Simulation summary

## Y2Ni3Ge (R-3m)
r2SCAN meta-GGA results
imaginary dielectric function ε2 (interband only) at 0.5 eV: 73
imaginary dielectric function ε2 (interband only) at 0.75 eV: 64
imaginary dielectric function ε2 (interband only) at 1 eV: 29
imaginary dielectric function ε2 (interband only) at 1.25 eV: 27
imaginary dielectric function ε2 (interband only) at 1.5 eV: 23
imaginary dielectric function ε2 (interband only) at 2 eV: 13

## KVP2O7 (#14)
r2SCAN+U results
average volume of potassium atoms by Bader partitioning: 20.0 Å3
average volume of vanadium atoms by Bader partitioning: 8.0 Å3
average volume of phosphorus atoms by Bader partitioning: 2.8 Å3
average volume of oxygen atoms by Bader partitioning: 15.6 Å3

## C28H32CdN2O4P2S4 (#2)
r2SCAN+rVV10 results
computed minimum direct energy gap: 2.09 eV

## ZnNiGe2O6 (#15)
r2SCAN+U results
m*_DOS (electrons): 0.32 m_0
300 K effective density of conduction-band states NC: 4.5e+18 per cm³
ΔE to next CB (same spin): 1.72 eV
effective hole mass: 5.1 m_0
hole DOS effective mass: 9.6 m_0
effective density of states for holes at room temperature: 7.5e+20 per cm³